r2SCAN+SOC gives Al(Ta) in TaB2 [P-3m1] (sublattice concentration 1/18) an energy of substitution of 2.03 eV. r2SCAN+D3(BJ)-ATM gives Zr(I) in KIO2F2 [Pca21] (sublattice concentration 1/4) a net μ_spin per cell of 1 μ_B and a maximum local spin moment of 0.293 μ_B. PBEsol gives a film with its surfaces parallel to the (100) planes of SmCoGe (thickness ≈ 11 Å) a total magnetic moment per atom of 1.80 Bohr magnetons per atom. r2SCAN predicts that neutral V(O) (next to 4 La) in La6TaO12 [R-3] (38-atom host supercell) has a mean radial displacement of the defect's first coordination shell (positive outward) of 0.167 Å and a maximum host-atom displacement of 0.257 Å. r2SCAN+rVV10 predicts that Se substituting for Zn (site 2 of 5) in ZnS [Cm] (1 in 15) has an energy of substitution of 3.95 eV. r2SCAN+D3(BJ) gives an ultrathin sheet of InSb3S6 [P21/m] (2-layer) (remark: doubtful: the cells may differ in a second way, such as a distortion that only some of them made, so their differences needn't come from the stated change) an IP of 5.49 eV. PBEsol gives Co(Pd) in MgScPd4Ga2 [P4/mmm] (sublattice concentration 1/16) a DOS within ~0.4 eV of E_F of 0.496 states/eV per atom, a spin polarization P close to the Fermi level of -1.63 %, a net μ_spin per cell of 0.422 μ_B and a maximum local spin moment of 0.412 μ_B. TM predicts that the (100) surface plane of YNbAsO [P4/nmm] (9.8 Å slab) has a WF of 3.75 eV. r2SCAN gives Gd substituting for Ba in Ruddlesden-Popper Ba2ZrO4 [I4/mmm] (1 in 10) (remark: doubtful) a net μ_spin per cell of 6.889 μ_B and a maximum local spin moment of 6.903 μ_B. HSE06 gives Re(Ge) in GeAs2Te4 [R-3m] (sublattice concentration 1/4) (remark: doubtful: the moment doesn't fit the electron count, so bands are partly filled on this k-mesh) a calculated widest gap in the density of states around E_F of 0.286 eV, a calculated E_LUMO − E_HOMO of 0.000 eV, a net μ_spin per cell of 1.5 μ_B and a maximum local spin moment of 1.492 μ_B. HSE06 predicts that neutral V(Au) (next to 10 Au and 2 Pt) in PtAu7 [Fm-3m] (Au-rich case, periodic cell with 32 atoms) (remark: doubtful: it includes the strain energy of another functional's geometry) has a defect formation energy of 0.82 eV. LDA predicts that Fe3As [Pm-3m] (remark: doubtful) has a volume per atom of 10.7 A^3/atom. HSE06 gives Cd4Hg2S3Te3 [P1] a calculated widest gap in the density of states around E_F of 0.623 eV and a calculated E_LUMO − E_HOMO of 0.623 eV. LDA gives a sheet of FePd2O6 a DOS within ~0.4 eV of E_F of 0.420 states/eV per atom, a spin polarization P close to the Fermi level of -96.11 % and a maximum local spin moment of 1.734 μ_B. r2SCAN-L gives a neutral Ti vacancy in TiWSi [Pnma] (24-atom cell, from the pure elements) (remark: doubtful: it includes the strain energy of another functional's geometry) a defect formation energy of 3.40 eV. HSE06 predicts that Pb(Sn) in TaSn2 [P3212] (sublattice concentration 1/18) (remark: doubtful: it includes the strain energy of another functional's geometry) has an energy of substitution of 0.82 eV. WC gives MnAu4Zn3 [P4/mmm] (remark: not the ground state) a total magnetic moment per atom of 0.52 Bohr magnetons per atom. HSE06 predicts that the (11-20) surface of NaScS2 [R-3m] (3.7 Å film) has a calculated band gap of 3.93 eV. HISS gives the (101) surface plane of Zr2TiZn3 [P4/mmm] (12.2 Å slab) a WF of 3.96 eV. TASK gives neutral V(Cl) in RbMgIrCl6 [P312] (27-atom host supercell) a net μ_spin per cell of 0.997 μ_B and a maximum local spin moment of 0.763 μ_B. HSE06 predicts that the (100) surface of GaAl3BAs5 [Imm2] (7.7 Å film) has a calculated band gap of 1.10 eV. PBEsol predicts that a film with its surfaces parallel to the (010) planes of Ir2MnTe6 (≈8-Å-thick layer with the outermost Ir substituted by Rh, indices in the ordered crystal's lattice basis) has a total magnetic moment per atom of 0.26 Bohr magnetons per atom. r2SCAN gives CoPtNi4 [Cmmm] a DOS within ~0.4 eV of E_F of 1.005 states/eV per atom, a spin polarization P close to the Fermi level of -71.58 %, a G_VRH of 102.0 GPa, a Young's modulus (Voigt–Reuss–Hill average) of 264.8 GPa, a maximum local spin moment of 2.059 μ_B and a polycrystalline Poisson's ratio ν (Hill average) of 0.298. r2SCAN gives the (110) surface of Y2AgSe [Cmcm] (11.7 Å film) an average distance from each atom to its closest neighbor of 2.843 Å, a distance between the top and bottom atomic planes of the slab of 10.90 Å and a smallest interatomic separation of 2.791 Å.